Computed values

Compound	Case	Theory	Remark	Result
Si2 adsorbed on the Al/Co termination of CoAl(110)	-	r2SCAN+rVV10//rev-vdW-DF2	the same calculation in rev-vdW-DF2 missed its lab check; the slab's lower magnetic state isn't used	formation energy referenced to gas-phase SiH4 and H2 -1.42 eV
O at an interstitial site in amorphous In-Ga oxide (In:Ga = 3:1 at. ratio)	Fermi level at the conduction band edge, relative to ½O2	HSE06	a learned potential made the glass; not checked against measurements, and a related check on crystals missed	σ(E_f) over sites, q = 0 0.14 eV; σ(E_f) over sites, q = -2 0.31 eV
metathesis reaction Rh(CH2CHCH2)3 + AlH(CH3)2 → RhH(CH2CHCH2)2 + Al(CH2CHCH2)(CH3)2 in the gas phase	-	ωB97M-V//ωB97X-D3(BJ)	not checked against measurements	enthalpy of reaction at 298 K 6.9 kJ mol⁻¹; Gibbs free energy of the products relative to the reactants at 100 °C and 1 bar -1.3 kJ mol⁻¹; Gibbs free energy of the products relative to the reactants at 200 °C and 1 bar -3.6 kJ mol⁻¹; Gibbs free energy of the products relative to the reactants at 300 °C and 1 bar -6.0 kJ mol⁻¹; Gibbs free energy of the products relative to the reactants at 400 °C and 1 bar -8.4 kJ mol⁻¹
orthorhombic antipolar HfO2 (space group No. 61, Pbca) containing strontium on 3.12% of its cation sites and charge-balancing oxygen vacancies on 1.56% of its O sites	+3% biaxial strain relative to the polar phase's (111) plane, lowest-energy orientation for this phase, one Hf31SrO63 SQS cell	r2SCAN+rVV10	-	ECN(Sr) 6.8; average first-shell bond length of Sr 2.502 Å; ECN(Hf) 6.6; average first-shell bond length of Hf 2.145 Å; ECN(O) 3.3; average first-shell bond length of O 2.146 Å
amorphous InGaZnO4 of low density (5.24 g/cm³)	O atom (bonded to 2 Ga and 1 Zn; 2.50 Å from the defect) at an O vacancy holding one H (charge -1; as H on metal; the missing O was bonded to 1 In, 2 Ga and 1 Zn; nearest metals Zn at 1.6 Å, In at 2.0 Å, Ga at 2.3 Å, In at 3.2 Å and Ga at 3.4 Å)	r²SCAN	not checked against measurements; a learned potential made the glass; it may ionize in a larger cell; metals trap two of the electrons, and in HSE06 such forms are almost never as stable as charge +1; without the cell's charged background, about 0.2 eV higher per unit of positive charge; with the core hole its sign may differ	initial-state contribution to the O 1s binding energy shift from the average over O atoms in the defect-free film 0.32 eV; initial-state O 1s core-level shift (CLS) from the same atom's binding energy in the pristine structure 0.30 eV
Si0.5Ge0.5(100)-(2×1) slab whose dimer atoms each carry one H	surface Si atom (bonded to H, Si and Ge, and to C of the adsorbate; level with the adsorbate-free surface's top heavy atom) beside reacted GaMe3 (split into C2H6Ga (on Ge) and CH3 (on Si)), surface coverage 0.82 nm⁻²	HSE06 ΔSCF on r2SCAN+rVV10 geometries	its lab check passed, but had no case like this; one random arrangement of the alloy; other products may be lower	binding energy Eb of the silicon 2p3/2 level with respect to the vacuum level of the surface without adsorbates (calibrated to one measured line) 104.45 eV; XPS chemical shift of Si 2p3/2 from the substrate component 0.45 eV
ClF3 on bare NiSi(010), Miller indices referred to the Pnma cell with b as the short axis	coverage 0.89 per nm², reacted: split into Cl (on Si) and 3 × F (on Si), 3 Cl-F bonds opened	vdW-DF2	not checked against measurements; the thin slab distorts; the surface is metastable, as it has a lower form	energy of reactive adsorption from the gas phase, negative for exothermic adsorption -12.81 eV
the gas-phase dissociation CoHCl⁻ → CoH⁻ + Cl	-	ωB97M-V//ωB97X-D3(BJ)	not checked against measurements; a ground state's spin is unsure	energy of dissociation at 0 K 5.52 eV